Computed values

amorphous In-Ga-Zn oxide (In:Ga:Zn = 3:1:1), O atom (neighbours In at 2.06 Å (which has 6 O), In at 2.15 Å (5 O), In at 2.19 Å (5 O)), defect-free, quenched sample 2 by DFT (r2SCAN) (remark: not checked against measurements; a learned potential made the glass) => ΔEB(O 1s, initial state) with respect to the pristine-film O average -0.45 eV